Within vdW-DF2, CH2 adsorbed on the bare (111) facet of Cu (coverage 1.14 per nm², intact) (remark: the same calculation in r2SCAN+rVV10 missed its lab check) is found to have an electronic adsorption energy ΔE_ads, exothermic negative of -2.64 eV.

Within ωB97M-V//r2SCAN+rVV10, tBuNH2 adsorbed on hydroxylated monoclinic HfO2(-111), with 2.3 terminal OH and 2.3 bridging OH per nm² (coverage 0.76 per nm², intact) (remark: not checked against measurements) is found to have an electronic adsorption energy ΔE_ads, exothermic negative of -1.66 eV.